Within r²SCAN, a Ge dangling bond (backed by two Si and one Ge) with added F near the interface of SiO2 on relaxed Si0.75Ge0.25(001) (1.4 Å into the Si0.75Ge0.25 from interface 1) (remark: one site in one model; the site was built around H, so may be tight; a lower structure may be missing; not checked against measurements) is found to have a fluorine binding energy relative to the interstitial 7.1 Å inside Si0.75Ge0.25, with the Fermi level at the valence band maximum of Si0.75Ge0.25 (positive if bound) of 1.55 eV, a ΔEb (positive if bound) with respect to F_i 7.1 Å deep in the Si0.75Ge0.25, EF at midgap(Si0.75Ge0.25) of 1.89 eV and a fluorine binding energy (> 0 if bound) relative to the interstitial 7.1 Å within Si0.75Ge0.25, EF at the CBM of Si0.75Ge0.25 of 1.58 eV.

Substitutional Au on the Al site in wurtzite AlN (charge 0, spin 1, about C1 symmetry, nucleus: Al with 4 N at 1.86 to 1.89 Å, 3.25 Å from the atom with the most spin) was studied in HSE, where its aluminum-27 nuclear quadrupole coupling eQV_zz/h equals -2.70 MHz, its EFG asymmetry (Vxx − Vyy)/Vzz equals 0.23, its Voronoi spin population of the atom equals 0.001 electrons, its s-orbital spin population in the atom's PAW sphere equals -0.002 electrons, its p-orbital spin population in the atom's PAW sphere equals -0.002 electrons and its Nd↑ − Nd↓ in the atom's PAW sphere equals 0.003 electrons.

The reaction O-Co(iPr-amd)* + H2 → O-CoH* + HiPr-amd (co-reactant's ligand exchange; following O-H* + Co(iPr-amd)2 → O-Co(iPr-amd)* + HiPr-amd; the grafted Co is bonded to one O and one OH of the surface; iPr-amd = N,N'-diisopropylacetamidinato) on α-cristobalite SiO2(101) with single silanols (one OH per surface Si) at 4.9 per nm² (1.63 nm² cell) was studied in rev-vdW-DF2//r2SCAN+rVV10 (remark: r2SCAN+rVV10 missed its lab check on barriers; the reference surface isn't in its lowest form; the reference surface relaxed to a lower form), where its transition-state energy relative to the adsorbed state equals 0.50 eV, its ETS relative to separated reactants equals 0.44 eV, its energy barrier of the reverse surface reaction, from adsorbed products equals 0.57 eV and its overall energy barrier including desorption (largest rise from any state to a later one) equals 1.70 eV.

A Zr atom (bonded to 1 H at 2.02 Å and 6 O at 2.15 to 2.33 Å; bonded to the added H; 1.5 Å into the orthorhombic Hf0.5Zr0.5O2 from the interface) at an O vacancy with added H (charge 0; spin moment 1 μB; 0.7 Å into the orthorhombic Hf0.5Zr0.5O2 from the interface) in a stack of orthorhombic Hf0.5Zr0.5O2(100) on amorphous SiO2 was studied in PBEsol ΔSCF on HSE06 geometries (remark: atoms' shifts narrowly missed their lab check; one small model of the interface; the alloy is an ordered stand-in), where its Zr 3d initial-state shift relative to the mean line in orthorhombic-phase Hf0.5Zr0.5O2 without the defect equals -0.61 eV and its Zr 3d core-level shift due to final-state effects, taking as reference the mean line inside the defect-free orthorhombic Hf0.5Zr0.5O2 film equals -0.73 eV.

an N dangling bond back-bonded to two Si with H added, near the interface of Si3N4 with the polar faces of GaN (4.6 Å into the amorphous Si3N4 from interface 2, the N face, (000-1), of GaN against Si3N4) was studied in HISS (remark: one site in one model; shallow levels aren't counted; a lower structure may be missing; a form with H as a separate proton is probably lower), where its equilibrium defect charge state across the full band gap of GaN equals 0.00 e.

Within r2SCAN+rVV10, a C atom (bonded to 3 H and N; C-N 1.44 Å; one of 7 alike) of intact adsorbed Sn(NMe2)4 on adsorbate-free cubic-phase TaN(100) with structural distortion (coverage 0.65 per nm²) (remark: the thin slab distorts; the surface is metastable, as it has a lower form; at best metastable, as a reacted form is lower) is found to have a shortest C-H bond distance of 1.09 angstrom, a largest bond length d(C–H) of 1.12 angstrom and a height relative to the topmost heavy atom of the surface before adsorption of 2.7 angstrom.

Within BEEF-vdW on rescaled rev-vdW-DF2 geometries, F diffusion into the Nb(110) surface (1.6 F atoms/nm², from its most stable site up to 2.15 Å deep to that 2.15 to 4.3 Å deep) (remark: not checked against measurements; a lower minimum on the outer side makes the barrier from there higher) is found to have an overall classical barrier height (ZPE excluded) of 0.00 eV.

Within r2SCAN+rVV10, a C atom (bonded to H and 2 C, and to Al of the surface) of intact adsorbed CoCp(CO)2 on bare Al(111) slab (coverage 0.91 per nm²) (remark: partly dissociated, with a bond stretched by over 18%) is found to have a bonded C–H distance of 1.09 angstrom, a length of the shortest carbon–carbon bond of 1.46 angstrom, a largest bond length d(C–C) of 1.48 angstrom, a C–Al bond length to the surface of 2.09 angstrom and a height relative to the topmost heavy atom of the surface before adsorption of 2.5 angstrom.

hydrogen interstitial (H_i) in a-In-Si-Zn-O with In:Si:Zn = 3:1:2 (145-atom sample no. 3) was studied in HISS (remark: a learned potential made the glass; not checked against measurements), where its +1/-1 charge-state transition level measured downward from the CBM (each charge at its preferred site, non-hydride configurations excluded at -1) equals -0.17 eV and its energy of the conduction band minimum relative to the (+1/-1) transition level, between each charge state's most favourable site equals 0.03 eV.

Within HSE06 ΔSCF on r2SCAN+rVV10 geometries, a Cl atom (bonded to B, and to Zr of the surface; one of 2 alike) of intact adsorbed BCl3 on monoclinic ZrO2(-111) hydroxylated to 4.5 bridged OH groups/nm² (coverage 0.75 per nm²) (remark: its lab check passed, but had no case like this; a bond of the surface opens) is found to have a BE(Cl 2p3/2) relative to E_vac of the surface prior to adsorption (single-line experimental calibration) of 204.51 eV.

Within r²SCAN, an O atom (bonded to 3 Ga; 2.75 Å from the defect) at interstitial H (charge +1; as a hydroxyl; nearest metals Ga at 2.4 Å, Ga at 2.7 Å, Ga at 3.1 Å, Ga at 3.3 Å and Ga at 3.3 Å) in amorphous-phase Ga2O3 (remark: not checked against measurements; a learned potential made the glass; without the cell's charged background, about 0.2 eV higher per unit of positive charge; with the core hole its sign may differ) is found to have an initial-state O 1s core-level shift (CLS) from the mean O binding energy in the defect-free film of 0.32 eV and an initial-state O 1s core-level shift (CLS) from the same atom's binding energy in the pristine structure of 0.01 eV.

Within TASK on r2SCAN geometries, BP (F-43m) with Si on 1.56% of the P sites (6.7×10²⁰ cm⁻³) (periodic array of neutral dopants, at the undoped r2SCAN lattice, no spin-orbit coupling) (remark: the same calculation in HSE06 missed its lab check) is found to have an optical effective mass of holes m*_opt of 0.367 m₀ and an unscreened plasma frequency of 1.59 eV.

A complex of substitutional Y on the Hf site and substitutional Ti on the Hf site in monoclinic HfO2 (charge 0, spin 1/2, about C1 symmetry, nucleus: O with 3 Hf at 2.04 to 2.15 Å, 2.69 Å from the atom with the most spin) was studied in DD-PBE0 on HSE06 geometries (remark: a lower, rearranged state exists), where its ¹⁷O isotropic hyperfine coupling constant equals -4.48 MHz, its uniaxial hyperfine constant b of the oxygen-17 nucleus (A∥ = a + 2b) equals -5.90 MHz, its CQ(¹⁷O) equals -0.56 MHz and its Voronoi spin population of the atom equals 0.033 electrons.

the reactant-side complex (gas-phase protolysis, Si(CH3)2(OH)2 + H2O → Si(CH3)(OH)3 + CH4) (singlet) was studied in ωB97X-D3(BJ), where its H–C distance (bond formed in the reaction) equals 3.36 angstrom and its H-C Mayer bond order (bond formed by the reaction) equals 0.00.

Within r²SCAN, an O atom (neighbours Zn at 1.93 Å (which has 4 O), Zn at 2.03 Å (3 O), Zn at 2.03 Å (4 O), Zn at 2.08 Å (5 O); 3.26 Å from the defect) at an O vacancy holding one H (charge -1; as H on metal; the missing O was bonded to 1 In, 1 Ga and 2 Zn; nearest metals Zn at 1.6 Å, Zn at 1.8 Å, Ga at 2.2 Å, In at 2.3 Å and Zn at 2.6 Å) in amorphous In-Ga-Zn-O (In:Ga:Zn = 1:3:6) (remark: such values missed their lab check; a learned potential made the glass; it may ionize in a larger cell; metals trap two of the electrons, and in HSE06 such forms are almost never as stable as charge +1) is found to have a ¹⁷O quadrupole coupling C_Q (eQV_zz/h) of 3.21 MHz and an electric-field-gradient (EFG) asymmetry η of 0.54.

gaseous SeCl(OtBu) (name: (tert-butoxo)chloroselenium) was studied in ωB97M-V//ωB97X-D3(BJ), where its selenium 4p content of the orbital containing the added electron in the relaxed negative ion equals 80 %, its chlorine 3p content of the orbital containing the added electron in the relaxed negative ion equals 12 %, its oxygen 2p content of the orbital containing the added electron in the relaxed negative ion equals 5 % and its r_rms (added-electron orbital, anion at its optimized geometry) equals 1.7 angstrom.

Within BEEF-vdW on rev-vdW-DF2 geometries, an ordered monolayer of the phosphonic acid C11H23O3P (R-PO(OH)2 → RPO3H* + H*, R = undec-10-enyl, H* on a surface anion) on clean monoclinic WO3(001) (remark: not checked against measurements; a small difference, which magnifies errors; at one density or more, protons moved, so the layer isn't quite the equation's product) is found to have a ΔE_rxn per additional molecule for a coverage change from 1.84 to 3.69 nm⁻² (exothermic if negative) of -1.9 eV.

Mo migration by the vacancy mechanism in PtAl2 [Fm-3m] (on Al's site, paired with a vacancy of Al) was studied in PBEsol on r2SCAN geometries (remark: not checked against measurements; activation energies built on it missed their lab check), where its 3D migration barrier equals 1.55 eV and its energy of the highest solute–vacancy exchange transition state above the lowest-energy solute–vacancy pair equals 1.55 eV.

Within LAK on r2SCAN geometries, an O atom (bonded to 1 Ga and 2 Zn at 1.80 to 1.95 Å) in amorphous Ga-Zn-O with Ga:Zn = 1:5 (defect-free, quenched sample 7) (remark: such values missed their lab check; a learned potential made the glass) is found to have a ¹⁷O quadrupole coupling C_Q (eQV_zz/h) of 5.84 MHz.

solid C7H20BNSi (SMILES [BH3-][N+]1([Si](C)(C)C)CCCC1) (molecular crystal, space group P21/c, 4 formula units per primitive cell) was studied in rev-vdW-DF2 (remark: this method missed its lab check on differences between like compounds; probably too high, as the crystal has no thermal expansion or disorder), where its molar entropy of sublimation at T = 298 K and p = 1 bar equals 210 J/(mol K).

Within ωB97X-D3(BJ), the product complex of the gas-phase ligand exchange Co(Me-amd)2 + SiH2Cl2 → Co(Me-amd)Cl + SiH2ClN(C(CH3)(NCH3))(CH3) (quartet; Me-amd: N,N'-dimethylacetamidinate) is found to have a Si–N distance (bond formed in the reaction) of 1.75 angstrom and a Si-N Mayer bond order (bond formed by the reaction) of 0.97.

An O atom (bonded to 1 Ga and 2 Zn; 3.73 Å from the defect) at an O vacancy with one H 2.3 Å away (charge -1; as H on metal; the missing O was bonded to 3 In and 1 Ga; the metals nearest to the vacant site are In at 1.9 Å, In at 1.9 Å, Ga at 2.1 Å, In at 2.6 Å and Ga at 3.6 Å) in amorphous InGaZnO4 was studied in r²SCAN (remark: not checked against measurements; a learned potential made the glass; it may ionize in a larger cell; metals trap two of the electrons, and in HSE06 such forms are almost never as stable as charge +1; without the cell's charged background, about 0.2 eV higher per unit of positive charge; with the core hole its sign may differ), where its initial-state O 1s core-level shift (CLS) from the mean O binding energy in the defect-free film equals -0.58 eV and its initial-state O 1s core-level shift (CLS) from the same atom's binding energy in the pristine structure equals -0.04 eV.

Within r2SCAN with half a core hole, an O atom (neighbours In at 2.08 Å (which has 5 O), In at 2.12 Å (5 O), In at 2.15 Å (6 O); 3.88 Å from the defect) at an O vacancy (charge 0; the missing O was bonded to 3 In; nearest metals In at 1.6 Å, In at 1.7 Å, In at 2.0 Å and In at 3.8 Å) in amorphous In-Zn-O with In:Zn = 5:1 (1 eV broadening, energy scale calibrated to ZnO's measured peak) (remark: not checked against measurements; a learned potential made the glass) is found to have a X-ray absorption cross-section σ at O K-edge peak 1 of 4 of 0.87 Mb, a peak absorption cross section at the oxygen K edge (2nd peak out of 4) of 0.85 Mb, an O K-edge absorption cross section at the 3rd of 4 peaks of 0.92 Mb and a peak absorption cross section σ_peak at the oxygen K edge (4th peak out of 4) of 0.52 Mb.

Within r²SCAN, FeAl [#221] (in tension along [110], other stresses relaxed) (remark: a lower, probably false magnetic state was set aside; run without spin, though a magnetic state lies lower at the highest stress; past the first instability in r2SCAN) is found to have an E_strain at tensile strain ε = 7.5% of 56.3 meV/atom, an E_strain at tensile strain ε = 10% of 96.1 meV/atom, an E_strain at tensile strain ε = 12.5% of 144.3 meV/atom, an E_strain at tensile strain ε = 15% of 199.4 meV/atom, an E_strain at tensile strain ε = 17.5% of 260.1 meV/atom and an E_strain at tensile strain ε = 20% of 324.8 meV/atom.

Within r2SCAN+rVV10, polar orthorhombic (Pca21) Hf0.5Zr0.5O2 with Ba on 3.12% of the cation sites and compensating vacancies on 1.56% of the O sites (clamped to the polar phase's (111) plane at -3% biaxial strain, in its own lowest orientation, one quasi-random Zr16Hf15BaO63 cell) (remark: not checked against measurements) is found to have a shortest axis of the pseudocubic unit cell of 4.991 angstrom, a second-longest pseudocubic lattice parameter of 5.034 angstrom and a largest pseudocubic lattice parameter of 5.202 angstrom.

A free-standing 0.23 nm thick (100) film of HfN [Fm-3m] (1 atomic layer, 300 K, current along [011]) was studied in RPBE on rescaled r2SCAN geometries (remark: not checked against measurements; functionals differ widely on its moments), where its Sharvin conductance per unit width equals 3.43 G₀/nm, its area-specific ballistic conductance G_bal/A equals 1.17 ×10¹⁵ S/m², its ballistic conductance per unit area normalised by its bulk value equals 1.03, its conductivity relative to bulk at the same constant relaxation time equals 0.501 and its majority-spin ballistic conductance fraction G_maj/(G_maj + G_min) equals 66 %.

Within harmonic transition-state theory on r2SCAN+rVV10//rev-vdW-DF2, SiCl2(ads) → SiCl(ads) + Cl(ads) on Mo3Si(110) (Si termination, N precoverage 14.8 nm⁻²) (1.35 nm² cell) (remark: the same calculation in rev-vdW-DF2 missed its lab check on clean surfaces' barriers; the layer has a lower arrangement that the search missed; the surface itself rearranges; may include a further rebuilding of the surface; any barrier to entering the layer is left out) is found to have a base-10 logarithm of the reaction probability per incident gas molecule at 300 °C, if not blocked by the layer of 0.0.

Substitutional As on the Mg site in ordered Mg0.75Cd0.25Te [#215] (an ordered alloy) was studied in HSE (remark: spin-orbit coupling matters here, and is left out; the host's gap may be too narrow), where its trap level Et − Ev (+/0) equals 1.65 eV, its trap depth Ec − Et (+/0) equals 1.10 eV, its trap level Et − Ev (0/-) equals 2.05 eV and its trap depth Ec − Et (0/-) equals 0.70 eV.

SiH3CH3* → CH3* + SiH3* on NiSi2(111) with Si termination and a CH2CHCH2 precoverage of 5.2 per nm² (1.15 nm² cell) was studied in harmonic transition-state theory on rev-vdW-DF2 (remark: this method missed its lab check on clean surfaces' barriers; the surface itself rearranges; the layer has a lower arrangement that the search missed; the barrier may be too high, as the path starts above the reactants' lowest state; the layer rearranges into a higher form than its reference, and a lower one may exist; the search may have missed a lower arrangement of the layer), where its log10 of the forward rate constant in s⁻¹ at 200 °C equals -24.8, its log10 of the forward rate constant in s⁻¹ at 300 °C equals -18.7, its log10 of the forward rate constant in s⁻¹ at 400 °C equals -14.4 and its log10 kb (s⁻¹ per site, unit coverages) at 300 °C equals -15.1.

Within ωB97M-V/C-PCM//B3LYP-D4 with no outer waters and a literature proton hydration energy, the aqueous half-reaction [MoOF(OH)3(H2O)]⁻ + e⁻ ⇌ [MoF(OH)5]²⁻ (remark: the same calculation in ωB97M-V/SMD missed its lab check) is found to have a standard electrode potential relative to the standard hydrogen electrode (SHE) of -1.36 V.

Within DFT-LDA, perovskite BaTiO3 with 4 Na for Ba and 4 Nb for Ti in 8 formula units (one quasi-random cell, stress-free, space group Cc, pseudocubic axes a ≤ b ≤ c) (remark: not checked against measurements; includes local shifts around the defects) is found to have a mean Ti polar displacement along the a axis of 0.090 angstrom, a mean polar off-centring of titanium along the b axis of 0.103 angstrom and a mean Ti polar displacement along the c axis of 0.103 angstrom.

Within r2SCAN on HSE06 geometries, Hf on Al's site next to Mg on Al's site in θ-Al2O3 [C2/m] (charge -1, spin 1/2, on the Al site with 6 O at a mean 1.93 Å and the Al site with 6 O at a mean 1.93 Å, about C1 symmetry, nucleus: Mg with 6 O at 1.97 to 2.19 Å, part of the defect, 3.15 Å from the atom with the most spin) (remark: the isotropic part lacks core polarization) is found to have an A_iso(²⁵Mg) of 0.09 MHz and an anisotropic ²⁵Mg hyperfine coupling constant b (A∥ = a + 2b) of -0.07 MHz.